First-principles data

[ωB97M-V//ωB97X-D3(BJ)] gas-phase dissociative electron attachment e⁻ + Rh(EtCp)2 → Rh(EtCp)⁻ + EtCp (remark: not checked against measurements): thermochemical threshold E_th(0 K) = 3.26 eV
[ωB97M-V//ωB97X-D3(BJ)] the gas-phase dissociative ionization e⁻ + In(AsH3) → In⁺ + AsH3 + 2 e⁻ (remark: not checked against measurements): thermochemical threshold E_th(0 K) = 5.73 eV
[PBE0-D3(BJ)//ωB97X-D3(BJ)] gas-phase dissociative electron attachment e⁻ + ZnCl(NEtMe) → ZnCl⁻ + NEtMe (remark: not checked against measurements): thermochemical threshold E_th(0 K) = 0.67 eV
[ωB97M-V//ωB97X-D3(BJ)] gas-phase dissociative ionization e⁻ + Ti(OMe)4(OH2) → Ti(OMe)4 + H2O⁺ + 2 e⁻ (remark: not checked against measurements): thermochemical threshold E_th(0 K) = 12.82 eV
[PBE0-D3(BJ)//ωB97X-D3(BJ)] gas-phase dissociative ionization e⁻ + BMeI → BI + CH3⁺ + 2 e⁻ (remark: not checked against measurements): thermochemical threshold E_th(0 K) = 13.24 eV
[B2GP-PLYP-D3(BJ)//ωB97X-D3(BJ)] gas-phase FeBr(CO)2⁺ production via e⁻ + FeBr(CO)3 → FeBr(CO)2⁺ + CO + 2e⁻ (remark: not checked against measurements; a ground state's spin is unsure): thermochemical threshold E_th(0 K) = 9.23 eV
[CCSD(T)//ωB97X-D3(BJ)] gas-phase dissociative electron attachment e⁻ + Bi(NMe2)2 → Bi(NMe2)⁻ + NMe2 (remark: not checked against measurements): thermochemical threshold E_th(0 K) = 0.37 eV
[PBE0-D3(BJ)//ωB97X-D3(BJ)] gas-phase electron-impact dissociative ionization Ti(NH2) + e⁻ → NH2⁺ + Ti + 2e⁻ (remark: not checked against measurements; a ground state's spin is unsure): thermochemical threshold E_th(0 K) = 14.73 eV
[CCSD(T)//ωB97X-D3(BJ)] gas-phase dissociative electron attachment e⁻ + NbO(OMe)2 → NbO(OMe) + OCH3⁻ (remark: not checked against measurements; some of this molecule's thresholds have a large triples correction): thermochemical threshold E_th(0 K) = 3.49 eV
[ωB97M-V//ωB97X-D3(BJ)] gas-phase dissociative electron attachment e⁻ + AlMe3(NHMe2) → AlMe2(NHMe2) + CH3⁻ (remark: not checked against measurements): thermochemical threshold E_th(0 K) = 3.77 eV
[B2GP-PLYP-D3(BJ)//ωB97X-D3(BJ)] gas-phase dissociative ionization e⁻ + AlCl(NEt2) → Al(NEt2)⁺ + Cl + 2 e⁻ (remark: not checked against measurements): thermochemical threshold E_th(0 K) = 10.91 eV
[r²SCAN-D4//ωB97X-D3(BJ)] the gas-phase ion-pair formation e⁻ + Ir(OH) → Ir⁺ + OH⁻ + e⁻ (remark: not checked against measurements; a ground state's spin is unsure): thermochemical threshold E_th(0 K) = 10.72 eV
[B2GP-PLYP-D3(BJ)//ωB97X-D3(BJ)] dissociative electron ionisation of an isolated TaH2 molecule into TaH⁺, atomic hydrogen and 2 outgoing electrons (remark: not checked against measurements; a ground state's spin is unsure): thermochemical threshold E_th(0 K) = 9.92 eV
[CCSD(T)//ωB97X-D3(BJ)] gas-phase InF2⁺ production via e⁻ + InF2(OH) → InF2⁺ + OH + 2e⁻ (remark: not checked against measurements): thermochemical threshold E_th(0 K) = 12.50 eV
[B2GP-PLYP-D3(BJ)//ωB97X-D3(BJ)] gas-phase Ru(C2H4)(CO)3⁺ production via e⁻ + Ru(C2H4)(CO)4 → Ru(C2H4)(CO)3⁺ + CO + 2e⁻ (remark: not checked against measurements): thermochemical threshold E_th(0 K) = 9.07 eV
[B2GP-PLYP-D3(BJ)//ωB97X-D3(BJ)] electron-attachment-induced cleavage of vapor-phase WF2Cl3 into neutral WF2Cl2 and the atomic chlorine anion (remark: not checked against measurements): thermochemical threshold E_th(0 K) = -0.08 eV